Simulation summary

At the DFT-LDA level, Ni8Ag2Cu2SnSb3 (I4/mmm) shows a volume of 13.3 Å³/atom.

According to DFT (PBE), P replacing S (site 2 of 2) in Pt2S2SeTe (P3m1) (1 of 8 replaced) has a density of states within about 0.4 eV of the Fermi level of 0.250 states/eV per atom.

According to revPBE, a (10-10)-oriented film of SiO2 (t ≈ 7 Å, outermost O atoms replaced with S) has an ionization potential of 6.36 eV.

At the DFT (PBEsol) level, MoFe (Cmme) shows a density of states within about 0.2 eV of the Fermi level of 0.760 states/eV per atom, a spin polarisation near the Fermi level of 0.89 % and a largest spin moment on one atom of 2.215 μB.

At the DFT (PBEsol) level, a (001)-oriented film of ordered Mg0.5Zn0.5O (thickness ≈ 11 Å) shows an ionization potential of 4.55 eV.

According to DFT (PBE), the (010) surface of Ge2N2O (Cmc2_1) (8.8 Å thick film) has a calculated band gap of 1.65 eV.

According to DFT (r2SCAN), Pt2Pd2GeSi3 (Pm) has a lattice constant a of 5.626 Å, a lattice constant b of 3.583 Å, a lattice constant c of 6.066 Å and a β of the conventional cell of 90.31 °.

At the DFT (PBEsol) level, Cd substituting for Sb in Ge2BiSbTe5 (Cm) (1 in 4) shows a lattice constant a of 13.41 Å, a lattice constant b of 6.044 Å, a lattice constant c of 9.449 Å, a mean distance from the doped site to its 6 nearest neighbours of 3.010 Å and a change in volume per atom of -0.636 %.